Computed values

* NaCa2AgBr6 (space group R3): r2SCAN+D3(BJ)-ATM (remark: doubtful) hole effective mass m_h* harmonically averaged over directions 3.466 m₀
* CaAuZn2 (space group R3m): PET-MAD-S 1.6 (machine-learned potential) frequency of the lowest Γ-point optical mode (negative values denote imaginary frequencies) 49.48 cm⁻¹
* ScIn2BN4 (space group C2/m): r2SCAN (remark: doubtful) hole effective mass m_h* harmonically averaged over directions 0.643 m₀
* BaPt2As (space group I-42d), at 1 GPa: HISS computed VBM–CBM gap 0.00 eV
* NaYBi2O6 (space group R3): SevenNet-0 (machine-learned potential) formation energy per atom -1.78 eV per atom
* ZrV2CuN (space group P4/mmm): PET-OMAD-S (machine-learned potential) bulk modulus B 187 GPa
* Zn2CdGe3As6 (space group C2): r2SCAN N(E) within ~0.4 eV of E_F 0.096 states/eV per atom, highest zone-center phonon frequency of the computed cell 278.9 cm⁻¹, mixing energy relative to ZnGeAs2 and CdGeAs2 in the P-4m2 structure 6.616 meV atom⁻¹
* ScHfTi2C4 (space group P2/m): HSE06 (remark: doubtful: it includes the strain energy of another functional's geometry) formation energy per atom -0.81 eV per atom
* L12 TiCo3 (space group Pm-3m), +2.4% (110) biaxial strain, out-of-plane dimension fixed: PET-OMat-S (machine-learned potential) E_strain 15.99 meV atom⁻¹, average in-plane stress (σ_xx + σ_yy)/2 (tensile > 0) 8.697 GPa
* Mn2CoIn (space group P4mm): r2SCAN frequency of the lowest Γ-point optical mode (negative values denote imaginary frequencies) 129.0 cm⁻¹
* thortveitite-type Sc2Ge2O7, +1.5% (100) biaxial strain, out-of-plane dimension fixed: r2SCAN frequency of the lowest Γ-point optical mode (negative values denote imaginary frequencies) 53.31 cm⁻¹
* ordered Sn0.25Si0.75 (space group R-3m): CHGNet 0.3.0 (machine-learned potential) (remark: without LO-TO splitting) highest-frequency Γ mode without LO–TO splitting 328 cm⁻¹
* MgCu2GeTe3Se (space group Cm), at the lattice parameters of MgCu2SiTe3Se: HSE06 computed direct gap E_g,dir 1.094 eV
* In2Ga2N3Sb (space group Amm2): r2SCAN+SOC (remark: doubtful) N(E) within ~0.2 eV of E_F 0.139 states/eV per atom
* ordered Ir3Si0.5Ge0.5 (space group I-42m): vdW-DF3-opt2 formation energy per atom -0.21 eV per atom
* TaAsO (space group P21/c): TM N(E) within ~0.4 eV of E_F 0.379 states/eV per atom
* Zn2Cd2OTe3 (space group C2): r2SCAN average electron effective mass 0.07 m₀
* KLi2Sb (space group Amm2): PBEsol (remark: doubtful) lattice constant a 6.042 Å, cell length b 4.723 Å
* L12 TiPd3, +2% (001) biaxial strain, out-of-plane dimension fixed: HSE06 (remark: without LO-TO splitting) highest-frequency Γ mode without LO–TO splitting 203 cm⁻¹
* CsMgCuSe2 (space group Cmme): PET-OMat-S (machine-learned potential) VRH shear modulus G 8.96 GPa, isotropic Young's modulus in the Voigt–Reuss–Hill (VRH) scheme 23.06 GPa, Voigt-Reuss-Hill Poisson ratio ν_VRH 0.286, longitudinal wave speed c_L in a polycrystal 2.660 km/s, transverse elastic wave velocity in the polycrystal 1.455 km/s, Debye temperature (elastic) 156.0 K
* Ni3Cu2Pt (space group C2/m): r2SCAN net magnetic moment μ 0.35 μB per atom
* ordered MgSiP0.5As1.5 (space group C2): r2SCAN+rVV10 average electron effective mass 0.34 m₀
* Ti3ZnCu2Ga6 (space group C2/m): PBEsol volume per atom 14.2 A^3/atom
* Cs2LiAlCl6 (space group Fm-3m), +0.75% biaxial strain in the (111) plane: HSE06 (remark: without LO-TO splitting) highest-frequency Γ mode without LO–TO splitting 328 cm⁻¹
* ordered MgS0.5Se0.5 (space group I-42d): PET-OMat-S (machine-learned potential) isotropic average of the lattice thermal conductivity tensor at 300 K 11.26 W/m·K, κ_lat ⊥ c at 300 K 11.37 W/m·K, phonon thermal conductivity along the c-axis at 300 K 11.04 W/m·K, directionally averaged lattice thermal conductivity at 300 K without isotope scattering 11.73 W/m·K
* BaMg3O4 (space group Cmmm): TM formation energy per atom -2.40 eV per atom
* zinc-blende CdTe (space group F-43m): AFQMC bulk modulus B 46 GPa; vs experiment: bulk modulus = 42.9 GPa
* KSnS3 (space group P-1), biaxial ε_∥ = -3%, (001) plane: RS-DDH computed VBM–CBM gap 2.79 eV
* TiMo3Se2Te6 (space group P3m1), uniaxially strained by -2% along [1-100]: r2SCAN+rVV10 volume per atom 24.6 A^3/atom
* NiSi2 (space group Fm-3m), +2% biaxial strain in the (001) plane: r2SCAN (remark: without LO-TO splitting) highest-frequency Γ mode without LO–TO splitting 362 cm⁻¹
* Cs2Na2OIBr (space group I4mm): r2SCAN lattice constant a 5.037 Å, cell length c 18.10 Å, density 3.866 g/cm³, average nearest-neighbour interatomic distance 2.821 Å
* Na2PbI4 (space group Cmmm), biaxial ε_∥ = +1.2%, (001) plane: r2SCAN volume per atom 39.8 A^3/atom